According to rev-vdW-DF2//r²SCAN+rVV10, the reaction O-[C3H9Si]* + GaMe3 → O-GaMe2* + [C3H9Si]Me (GaMe3 = trimethylgallium) at a full inhibitor layer of (dimethylamino)trimethylsilane (bound by SiMe3(NMe2) + H* → SiC3H9* + C2H7N; 2.5 per nm²), less one molecule per cell, on amorphous HfO2 with 6.7 OH/nm² (1.19 nm² cell) (remark: not checked against measurements; one patch of a glass that a learned potential made) has an apparent activation energy relative to the separated reactants of 1.40 eV, an activation energy from the adsorbed state of 2.23 eV, an energy of the adsorbed products relative to the separated reactants of -0.16 eV and a reaction energy to the fully separated products, referenced to the separated reactants of 0.24 eV.
At the transition-state theory on rev-vdW-DF2//r²SCAN+rVV10 level, the reaction [C6H5O3P]H* + MoO2Cl2 → [C6H5O3P]MoO2Cl* + HCl at a full inhibitor layer of phenylphosphonic acid (bound by PhPO3H2 + OH* → PC6H6O3* + H2O; 3.4 per nm²), less one molecule per cell, on amorphous SiO2 with 4.1 OH per nm² (1.45 nm² cell, gas at 10 Pa) (remark: not checked against measurements; one patch of a glass that a learned potential made; the slab has a lower form; with estimated vibrations) shows an Arrhenius activation energy at 400 °C, relative to the adsorbed state of 1.00 eV, a log k (base 10, k in s⁻¹) for the surface reaction from the adsorbed state at 400 °C of 5.8 and a decadic logarithm of the reaction probability per incident molecule at 400 °C of -3.8.
According to optB88-vdW//r²SCAN+rVV10, bis(ethylcyclopentadienyl)ruthenium adsorbed on a full inhibitor layer of acetone (bound by acetone → C3H5O* + ½ H2; 4.4 per nm²), less one molecule per cell, on clean Ru(0001) (1.57 nm² cell) (remark: not checked against measurements) has an E_ads of the molecule (negative = bound) of -1.37 eV.
At the optB88-vdW//r²SCAN+rVV10 level, the reaction RuO4 → RuO3* + O* at a full inhibitor layer of 3-hexyne (bound by hexyne → C6H9* + ½ H2; 2.8 per nm²), less one molecule per cell, on TiN (100), bare (1.78 nm² cell) (remark: not checked against measurements; its electronic state is in doubt; other bonds change too) shows an energy of the adsorbed products relative to the separated reactants of -7.49 eV.